Computed values

## Zr4P (space group Pm-3m)
WC results
electronic density of states near the Fermi level (within about 0.2 eV): 1.114 states/eV per atom

## Ti5In4Ge (space group P4/mmm)
HSE results
electronic density of states near the Fermi level (within about 0.2 eV): 0.423 states/eV per atom

## Ni2Se3 (space group R-3m)
vdW-DF3-opt1 results
electronic density of states near the Fermi level (within about 0.2 eV): 0.482 states/eV per atom

## HfPd2Se6 (space group C2/m), -1% biaxial strain in the (010) plane
r2SCAN-L results
electronic density of states near the Fermi level (within about 0.2 eV): 0.107 states/eV per atom

## Ag2InGa4 (space group C2/m)
optB88-vdW results
electronic density of states near the Fermi level (within about 0.2 eV): 0.331 states/eV per atom

## Co2AsO6 (space group P-31m)
r²SCAN results
electronic density of states near the Fermi level (within about 0.2 eV): 0.464 states/eV per atom
spin polarization near the Fermi level: -93.15 %
maximum local spin moment: 0.277 μB

## BaSr2Li4 (space group Immm)
GGA-PBEsol results
electronic density of states near the Fermi level (within about 0.2 eV): 0.807 states/eV per atom

## AuAg4CuSn4 (space group Pm), -2% biaxial strain in the (001) plane
r²SCAN results
remark: doubtful
electronic density of states near the Fermi level (within about 0.2 eV): 0.310 states/eV per atom

## Mn4Fe2GeSi (space group P-4m2), -3.6% biaxial strain in the (001) plane
r²SCAN results
remark: doubtful
electronic density of states near the Fermi level (within about 0.2 eV): 0.308 states/eV per atom
spin polarization near the Fermi level: 96.63 %
maximum local spin moment: 2.761 μB

## TiPt8 (space group I4/mmm), -2% uniaxial strain along [110]
GGA-PBEsol results
electronic density of states near the Fermi level (within about 0.2 eV): 0.907 states/eV per atom
strain energy per atom: 3.820 meV/atom
σ (uniaxial, tension positive): -4.022 GPa

## Hf6SnBi2 (space group P-62m), -3% uniaxial strain along [0001]
HISS results
electronic density of states near the Fermi level (within about 0.2 eV): 0.309 states/eV per atom

## CaCd (space group Pnma)
AM05 results
electronic density of states near the Fermi level (within about 0.2 eV): 0.835 states/eV per atom

## Ti5Co4Al (space group P4/mmm), -3% biaxial strain in the (110) plane, other dimensions held
WC results
remark: doubtful
electronic density of states near the Fermi level (within about 0.2 eV): 1.052 states/eV per atom
spin polarization near the Fermi level: 6.63 %

## CrPdAu6 (space group C2/m)
OFR2 results
electronic density of states near the Fermi level (within about 0.2 eV): 0.404 states/eV per atom
spin polarization near the Fermi level: 8.50 %
maximum local spin moment: 3.759 μB

## GdPtAl4Ge2 (space group R-3m)
GGA-PBEsol results
electronic density of states near the Fermi level (within about 0.2 eV): 0.236 states/eV per atom
spin polarization near the Fermi level: -0.88 %
maximum local spin moment: 6.958 μB

## Ag4CuIn (space group F-43m)
LDA (VWN) results
electronic density of states near the Fermi level (within about 0.2 eV): 0.328 states/eV per atom